We ran HSE06 on r2SCAN geometries on iodine-doped CdTe (F-43m) with a dopant concentration of 4.5×10²⁰ atoms/cm³ (3.12% of the tellurium replaced) (periodic impurity array (q = 0), undoped r2SCAN+rVV10 latt. params., w/o SOC) (remark: this method missed its lab check) and found that its theoretical doping-induced band gap change between the host-like band edges is -0.031 eV.
We ran binary-encounter-Bethe (BEB) theory on G0W0 levels//ωB97X-D3(BJ) on gaseous Hf(NMe2)3(OMe) (name: tris(dimethylamido)(methoxo)hafnium) (remark: not checked against measurements) and found that its peak electron-impact TICS is 36.6 Å² and its incident electron energy at maximum ionization cross section is 74 eV.
We ran DFT-HSE06 on the Sn–vacancy complex (Sn_C–V_C) in cubic diamond (carbon) (energetically preferred configuration in each charge state) and found that its Ω_rel for q = -2 with EF at the valence-band maximum is 11.3 Å3, its trace of the relaxation volume tensor for q = -2, EF at the CBM is 9.6 Å3, its dE_f/dε_∥ ((001) biaxial strain, tension positive, charge state -2, EF = E_VBM) is -586 meV/%, its dE_f/dε for uniaxial stress ∥ [110] (ε > 0 in tension, q = -2, EF = E_VBM, min. over orientations) is -448 meV/% and its max. dE_f/dε over orientations (uniaxial stress ∥ [110], tensile ε > 0, q = -2, EF = E_VBM) is -132 meV/%.
When an In atom (bonded to 6 O; to 5 O without the defect; 3.54 Å from the defect) at an O vacancy (charge 0; the missing O was bonded to 2 In, 1 Ga and 1 Zn; nearest metals Zn at 1.6 Å, Ga at 1.7 Å, In at 2.4 Å, In at 2.6 Å and In at 3.5 Å) in amorphous phase of In-Ga-Zn-O with 2:3:1 cation stoichiometry is calculated with DFT-r2SCAN (remark: such values missed their lab check, which had only other elements; a learned potential made the glass; the sign means little, as η is near 1), the ¹¹⁵In quadrupole coupling C_Q (eQV_zz/h) is 257 MHz and the quadrupolar asymmetry parameter ηQ is 0.98.